Computed values

rVV10 run on monoclinic C₆H₉BrN₂Se₂ in C2/c finished: formation energy per atom = 0.0 eV atom⁻¹
BEEF-vdW run on rhombohedral Sn₂Co₃Cr₂ in R3m (remark: doubtful: it includes the strain energy of another functional's geometry) finished: formation energy per atom = 0.2 eV atom⁻¹
DFT (r2SCAN) run on trigonal PtMoHfS₆ in P3m1 (remark: doubtful: it includes the strain energy of another functional's geometry) finished: formation energy per atom = -0.9 eV atom⁻¹
SevenNet-0 (machine-learned potential) run on rhombohedral Zn₃HgBe₃S₇ in R3m finished: formation energy per atom = -0.7 eV atom⁻¹